Calculated properties

tetragonal Pd(BF4)F (P4/n, #85) | r²SCAN | volume per atom 12.5 Å³/atom
Cs7Au5O2 (Immm) | HSE06+SOC | Seebeck coefficient S of the undoped material at 900 K -875 uV/K
monoclinic Ba2YCu5S6 (C2/m, #12) | r²SCAN | hole–LO-phonon Fröhlich coupling αh 1.68 | binding energy of the hole polaron 46 meV | polaron mass for holes 1.2 m0 | average ħω_LO 27 meV
orthorhombic Na2UTeO7 (Ama2, #40), electron carriers | r2SCAN+SOC (remark: The electrons are so heavy that they may hop rather than move in bands, which the calculation assumes) | absolute Seebeck coefficient S(T = 300 K) at doping level N = 1e+18 cm⁻³ -763 uV/K | absolute Seebeck coefficient S(T = 300 K) at doping level N = 1e+19 cm⁻³ -565 uV/K | absolute Seebeck coefficient S(T = 300 K) at doping level N = 1e+20 cm⁻³ -366 uV/K | absolute Seebeck coefficient S(T = 300 K) at doping level N = 1e+21 cm⁻³ -165 uV/K
monoclinic ZrNbO4 (C2/m, #12) | r²SCAN | volume per atom 14.0 Å³/atom
La2NiPtO6 (P21/c), at 600 K | r2SCAN+U | frequency below which phonons contribute 50% of κL 52 cm^-1 | frequency below which phonons contribute 90% of κL 152 cm^-1
Nb5Se4 (I4/m), Se 3d core level, reference: 2H-NbSe2, in space group 194 | r²SCAN | core-electron binding energy (CEBE) measured from the Fermi level 55.18 eV | XPS binding energy shift 2.08 eV | initial-state contribution to the core-level shift 1.95 eV | core-hole screening contribution to the binding energy shift 0.13 eV
RuSiP3O11 (R-3c) | r²SCAN | pressure coefficient of the highest-frequency mode 2.5 cm-1/GPa | −d ln ω_max/d ln V 0.11 | minimum phonon Gruneisen parameter with a low-frequency cutoff of 50 cm-1 -0.5 | bulk modulus 58 GPa
monoclinic SiPN3 (P21, #4), at T = 600 K | r²SCAN | median mean free path of heat-carrying phonons 98 nm | median phonon group velocity (heat-carrying modes) 5.8 km/s | median lifetime of heat-carrying phonons 16 ps
trigonal CoInTeO6 (P312, #149), at T = 600 K | r2SCAN+U | lattice thermal conductivity along the a axis within a single 100 nm grain 6.3 W/m-K | intragranular κ_lat along the b axis (grain size 100 nm) 6.3 W/m-K | intragranular κ_lat along the c axis (grain size 100 nm) 5.4 W/m-K
orthorhombic La3AlS6 (Cmc21, #36) | r2SCAN and r2SCAN+rVV10 | max. EO coefficient rij 1.49 pm/V | largest product of the cubed refractive index and the Pockels coefficient 20.0 pm/V | largest n³r divided by the dielectric constant along the field 1.57 pm/V
triclinic CaP3 (P-1, #2) | r2SCAN+SOC (remark: The undoped crystal's own electrons and holes change the coefficient by 10 μV/K or more up to 10¹⁹ per cm³ at 300 K, up to 10²⁰ at 600 K and up to 10²⁰ at 900 K, and the second set's often at heavier doping and lower temperature too. Those values, of which some even have their sign reversed, hang on the gap, and on giving electrons and holes the same relaxation time. r2SCAN usually makes a gap too narrow. HSE06 gives these bands a gap of 0.33 eV) | intrinsic carrier conc. (T = 300 K) 3.3e+18 cm^-3 | intrinsic carrier conc. (T = 600 K) 1.2e+19 cm^-3 | intrinsic carrier conc. (T = 900 K) 2.6e+19 cm^-3